Calculated properties

* C1b MnPtSn, (100) surface, top layer half a plane of Pt, then MnSn: r²SCAN surface energy per unit area 1.4 J/m²